Crystal & Symmetry & Theory & Remark & Average electron effective mass [m_e] \\
\hline
ordered Ga0.5Al0.5Sb & Pmm2 & r2SCAN & doubtful & 0.15 \\
CuIn3P2S2 & P-4m2 & r2SCAN & doubtful: the gap is so narrow that the bands may be inverted & 0.07 \\
Na2AuPO4 & I-42m & r2SCAN+D3(BJ)-ATM & - & 0.46 \\
Cu2SbNS8 & C2 & r2SCAN+D3(BJ) & doubtful & 1.16 \\
RbLiCd3O4 & Cm & r2SCAN & - & 0.26 \\
MgZn3STeSe2 & Pmm2 & r2SCAN & - & 0.16 \\
Rb2LiAlF6 & P-3m1 & MS2 & - & 0.54 \\
ScZn2SbS5O & P1 & r2SCAN & - & 1.83 \\